DFT results

| Crystal | Case | Method | Remark | Result |
|---|---|---|---|---|
| zinc-blende SZn | Au-on-Zn substitution (Au_Zn), chemical potentials referenced to the elemental phases | rev-vdW-DF2 with HSE06 band edges | not checked against measurements | E_form (EF at midgap) 2.55 eV; lowest-formation-energy charge state at midgap -1 e |
| indium zinc oxide (amorphous, 5 In per 1 Zn) | In atom (bonded to 6 O; 3.83 Å from the defect) at an O vacancy (charge 0; the missing O was bonded to 4 In; nearest metals In at 1.9 Å, In at 1.9 Å, In at 2.3 Å, In at 2.4 Å and In at 3.8 Å) | HSE06 on r2SCAN geometries | such values missed their lab check, which had only other elements; a learned potential made the glass; it may ionize in a larger cell | ¹¹⁵In quadrupolar coupling constant C_Q 94 MHz |
| [Ga(C₃H₄N₂)₂(OH)(H₂O)₃]²⁺ complex in water | octahedral, singlet, ligand bound by 2 ring N, protonated at ring N ×2; ligand, in any protonation state: pyrazole | B3LYP-D4/C-PCM with no outer waters | - | largest harmonic vibrational wave number ν̃ 3815 1/cm |
| indium gallium oxide (amorphous, 1 In per 1 Ga) | O atom (bonded to 1 In and 2 Ga; 3.63 Å from the defect) at an O vacancy holding one H (charge -1; as H on metal; the missing O was bonded to 1 In and 2 Ga; nearest metals Ga at 1.7 Å, In at 2.0 Å, Ga at 3.0 Å, Ga at 3.5 Å and Ga at 3.5 Å) | r2SCAN | such values missed their lab check; a learned potential made the glass; it may ionize in a larger cell; metals trap two of the electrons, and in HSE06 such forms are almost never as stable as charge +1; includes a lasting rearrangement of the glass | NQCC C_Q for ¹⁷O 4.44 MHz; EFG asymmetry parameter η 0.81 |
| P substituting for Si close to the interface of SiO₂ with the polar 4H-SiC surfaces | 3.2 Å from the SiO₂/4H-SiC(0001) Si-face interface (interface 1), on the 4H-SiC side | HSE06 | one site in one model; shallow levels aren't counted | equilibrium defect charge for any Fermi-level position in the band gap of 4H-SiC 1 e |
| amorphous In-Ga-Zn oxide (In:Ga:Zn = 3:1:2) | O atom (bonded to 3 In and 1 Zn; 3.29 Å from the defect) at interstitial H (charge -1; as H on metal; nearest metals Zn at 1.6 Å, Zn at 1.8 Å, Zn at 3.0 Å, Zn at 3.6 Å and Ga at 3.7 Å) | r2SCAN | not checked against measurements; a learned potential made the glass; usually not the lowest form at this charge; includes a lasting rearrangement of the glass; without the cell's charged background, about 0.2 eV higher per unit of positive charge; with the core hole its sign may differ | O 1s XPS binding energy shift (initial-state approximation) referenced to the mean of all O sites in the defect-free film -0.29 eV; defect-induced initial-state shift in the O 1s binding energy of the same atom -0.09 eV |
| reaction of adsorbed Si₂H₆ with adsorbed F to give adsorbed SiH₃SiH₂ and adsorbed HF on Ir(211) pre-covered with 12.8 F atoms per nm² | lateral cell area: 1.09 nm² | rev-vdW-DF2 | this method missed its lab check on clean surfaces' barriers; the layer rearranges into a higher form than its reference, and a lower one may exist; a pose with a barely broken bond is lower; an adsorbed state may be short-lived; it may split as it lands; an earlier saddle may be higher; the top lies below the separated reactants or products | ETS − EIS, with the reactants adsorbed separately as the initial state -0.33 eV |
| diamond (C) | substitutional Hg dopant (Hg_C), charge +1, spin 3/2, about Td symmetry, nucleus: C with 4 C at 1.54 to 1.56 Å, 2.56 Å from the atom with the most spin, mean of 12 alike | r2SCAN on HSE06 geometries | in a test radical the isotropic part was over 25% off the all-electron value | A_iso(¹³C) 3.86 MHz; axial component b of the carbon-13 hyperfine tensor (A∥ = a + 2b) -0.38 MHz |
| parallel bilayer of H-WTe2 on GaS sliding from AbbA BcB to AbbA CaC stacking | atomic planes listed from the bottom, A/B/C for anions, layers strained to share one in-plane unit cell | LDA | not checked against measurements; the LDA lacks long-range dispersion | interlayer binding energy (in AbbA CaC stacking) 11.30 meV/Å² |
| amorphous In-Ga-Zn oxide (In:Ga:Zn = 1:2:1) | In atom (bonded to 5 O; to 6 O without the defect; 3.36 Å from the defect) at an O vacancy (charge 0; the missing O was bonded to 1 In and 2 Ga; nearest metals Ga at 1.4 Å, Ga at 1.5 Å, In at 3.3 Å, In at 3.4 Å and Ga at 3.5 Å) | r2SCAN | not checked against measurements; a learned potential made the glass; includes a lasting rearrangement of the glass; with the core hole its sign may differ | In 1s XPS binding energy shift (initial-state approximation) referenced to the mean of all In sites in the defect-free film 0.59 eV; defect-induced initial-state shift in the In 1s binding energy of the same atom 0.58 eV |
| α-cristobalite SiO₂(101) with a single-silanol density of 4.9 nm⁻² | reaction O-AlH2(NMe3)* + H2O → O-AlH(OH)(NMe3)* + H2 (co-reactant's ligand exchange; following O-H* + AlH3(NMe3) → O-AlH2(NMe3)* + H2; the grafted Al is bonded to one O of the surface), lateral cell size 1.63 nm² | transition-state theory on RPBE//r2SCAN+rVV10 | r2SCAN+rVV10 missed its lab check on barriers; a higher saddle may lie on the way | log10 reaction rate (s⁻¹ per free site, from the gas, 1 Torr, 100 °C) -3.0; log10 reaction rate (s⁻¹ per free site, from the gas, 1 Torr, 200 °C) -2.2; log10 reaction rate (s⁻¹ per free site, from the gas, 1 Torr, 300 °C) -1.7; log10 reaction rate (s⁻¹ per free site, from the gas, 1 Torr, 400 °C) -1.3; log10(k/s⁻¹) from the adsorbed state at 100 °C 3.5; log10(k/s⁻¹) from the adsorbed state at 200 °C 5.2 |
| third transition state in the aqueous cleavage of the Si-N bond of Si(NHSiH3)F2-NHSiH3 (a cluster model of silicon nitride) by HO2⁻ (keeping its O-O bond) | 3 further explicit waters, etchant at 1 mol/L, associative path; at this point: Si-N breaks | ωB97M-V/SMD//B3LYP-D4 | - | WBI of the Si–N bond to the leaving group 0.19; central Si atomic charge (IAO) 1.93 e; IAO partial charge of the leaving nitrogen atom -0.99 e |